r2SCAN predicts that BeCoRe(103) surface [Imma] has a work function φ of 4.90 eV.
r2SCAN predicts that Pt2MgSi2(301) surface [P2_1/m] has a work function φ of 4.72 eV.
r2SCAN gives Tc4Zr3U(112) surface [Pmmm] a work function φ of 4.05 eV.
r2SCAN predicts that In2PtBa(010) surface [Cmcm] has a work function φ of 2.23 eV.
r2SCAN gives the (103) surface of TiPd2 [I4/mmm] a work function φ of 4.38 eV.
r2SCAN predicts that Pd3MnO8(101) surface [P2/m] has a work function φ of 7.29 eV.
r²SCAN+rVV10 predicts that TlSr3N(30-31) surface [P6_3/mmc] has a work function φ of 2.73 eV.
r2SCAN predicts that Pt4CaGe2(100) surface [P4_2/mnm] has a work function φ of 3.39 eV.
r2SCAN predicts that the (211) surface of Fe2ReAl [Fm-3m] has a work function φ of 4.44 eV.
r2SCAN gives the (010) surface of MnFe3Al [P21/c] (another cut) a work function φ of 4.60 eV.
r²SCAN+rVV10 gives the (011) surface of HfTi2N4 [Cmcm] a work function φ of 5.69 eV.
r2SCAN predicts that Ga3Fe5Ge2(110) surface [Cmcm] has a work function φ of 4.60 eV.